{"compound": "[WF4(OH)2]²⁻(aq)", "system": "six-coordinate octahedral, total spin 1", "method": "ωB97M-V/SMD//B3LYP-D4 with no outer waters", "intrinsic atomic orbital charge on W [e]": 1.84, "mean intrinsic atomic orbital charge per F ligand [e]": -0.69, "mean intrinsic atomic orbital charge per hydroxide ligand [e]": -0.53, "intrinsic atomic orbital charge on the most positive H [e]": 0.380, "spin population on W": 1.81}